First-principles data

Compound  Space group  Case  Method  Remark  Result
pristine (2×2) adatom–rest-atom Si(111) slab after HCl adsorption at 7.8 per nm²  -  1.53 nm² supercell  r2SCAN+rVV10  a rebuilt layer, which a real surface needn't reach; from a provisional projection  H-Si ICOHP (avg.), added H attached to 1 Si -6.08 eV; mean hydrogen–silicon bond order (ICOBI) for added hydrogen bound to 1 Si 0.92
wurtzite AlN  P63mc  Mg on Al's site next to interstitial H, charge +1, spin 1/2, about Cs symmetry, nucleus: N with 3 Al at 1.91 Å and 1 Mg at 2.23 Å, with the most spin  DD-PBE0 on HSE06 geometries  -  ¹⁴N isotropic hyperfine coupling constant 14.9 MHz; dipolar hyperfine coupling T of ¹⁴N (A∥ = A_iso + 2T) 29.7 MHz; ¹⁴N nuclear quadrupole coupling constant 5.06 MHz; ∫(ρ↑ − ρ↓) dV over the atom's Voronoi cell 0.627 electrons
clean Ge(111)-(2×2) with adatoms  -  reaction AlCl3(g) → AlCl2* + Cl* (dissociative adsorption; AlCl2 goes to the Ge rest atom and Cl to the Ge adatom) at an adatom and the nearest rest atom (bare Ge and bare Ge), 1.66 nm² supercell  HSE06-D3(BJ)//r2SCAN+rVV10  not checked against measurements  adsorption energy before reaction (negative if bound) -1.86 eV; overall reaction energy, from the separated reactants to the product -1.06 eV
the reaction SiH4* → SiH3* + H* on Si-terminated NiSi2(111) precovered with 13.0 Ni per nm²  -  1.15 nm² cell  rev-vdW-DF2  -  Si–H distance in the transition state, breaking bond 2.63 Å; absolute value of the transition-state imaginary frequency, frozen slab 235 1/cm; net adsorbate charge at the transition state from Bader analysis -0.02 e; ZPE correction to the forward barrier -0.04 eV